Computed values

At the r2SCAN, against HSE06's band edges level, substitutional As on the Se site in scandium(III) selenide (Sc2Se3) in No. 70 shows a defect's donor level, below the conduction-band bottom of 1.25 eV, a defect's acceptor level, above the valence-band top of 0.38 eV and a defect's deepest level, from the nearer band edge of 0.38 eV.
At the r2SCAN, against HSE06's band edges level, substitutional Bi on the Nb site in VNb9O25 in No. 82 shows a defect's donor level, below the conduction-band bottom of 2.19 eV and a defect's deepest level, from the nearer band edge of 1.57 eV.
At the r2SCAN, against HSE06's band edges level, substitutional Ni on the Zn site in B3 zinc oxide shows a defect's donor level, below the conduction-band bottom of 0.98 eV and a defect's deepest level, from the nearer band edge of 0.98 eV.
At the a hydrogen-like model (on r2SCAN's band mass) level, an interstitial Ag atom in zinc selenide (ZnSe) (remark: a hydrogen-like estimate) shows a defect's donor level, below the conduction-band bottom of 0.02 eV and a defect's deepest level, from the nearer band edge of 0.02 eV.
According to r2SCAN, against HSE06's band edges, substitutional Pb on the Si site in magnesium metasilicate (MgSiO3) in No. 61 has a defect's donor level, below the conduction-band bottom of 5.64 eV, a defect's acceptor level, above the valence-band top of 3.92 eV and a defect's deepest level, from the nearer band edge of 2.84 eV.
According to r2SCAN+rVV10, against HSE06's band edges, substitutional Tc on the Sn site in tritin tetroxide (Sn3O4) in No. 14 has a defect's donor level, below the conduction-band bottom of 2.20 eV, a defect's acceptor level, above the valence-band top of 2.42 eV and a defect's deepest level, from the nearer band edge of 0.29 eV.
At the r2SCAN+rVV10, against HSE06's band edges level, interstitial Zn in Bi3O2Se3 in I4/mmm shows a defect's donor level, below the conduction-band bottom of 0.27 eV and a defect's deepest level, from the nearer band edge of 0.32 eV.
According to r2SCAN, against HSE06's band edges, interstitial H in zinc-blende GaN in F-43m has a defect's donor level, below the conduction-band bottom of 0.39 eV, a defect's deepest level, from the nearer band edge of 0.39 eV, a defect's acceptor level, above the valence-band top of 2.61 eV and a formation energy of interstitial H⁺ at the valence-band top of 0.27 eV.